First-principles data

Formula & Symmetry & Method & Result \\
\hline
Ba5BiMo4O8F21 & P1 & r2SCAN meta-GGA & density 5.07 g/cm³; cohesive energy 5.10 eV/atom \\
Ba$_{5}$Sc$_{2}$NbO$_{9}$Br$_{2}$ & P4mm, no. 99 & r²SCAN+rVV10 & density 5.74 g/cm³; energy above competing phases 50 meV/atom; cohesive energy 6.11 eV/atom; states at Fermi level 0.08 per eV per atom \\
gamma2-AuZn$_{3}$ & - & r2SCAN meta-GGA & density 10.79 g/cm³; energy above competing phases -23 meV/atom; cohesive energy 2.14 eV/atom; states at Fermi level 0.25 per eV per atom \\
Zr$_{10}$MnSb$_{5}$ & I422, no. 97 & r2SCAN meta-GGA & density 7.49 g/cm³; energy above competing phases -11 meV/atom; cohesive energy 5.27 eV/atom; states at Fermi level 0.68 per eV per atom \\
ordered Cs$_{0.5}$Na$_{0.5}$Se & Pmc2$_{1}$, no. 26 & r²SCAN+rVV10 & density 4.21 g/cm³; energy above competing phases 60 meV/atom; cohesive energy 2.87 eV/atom \\
WNi$_{13}$Pd$_{2}$Al$_{4}$ & P4/m, no. 83 & r2SCAN meta-GGA & density 9.10 g/cm³; energy above competing phases 15 meV/atom; cohesive energy 4.93 eV/atom; states at Fermi level 0.55 per eV per atom \\
In$_{2}$W$_{3}$O$_{12}$ & P2$_{1}$3, no. 198 & GGA-PBEsol & density 4.76 g/cm³; energy above competing phases 36 meV/atom \\
Ba$_{4}$Fe$_{3}$Ti(SO$_{4}$)$_{8}$ & P-1, no. 2 & r²SCAN+U & density 3.84 g/cm³; energy above competing phases 56 meV/atom \\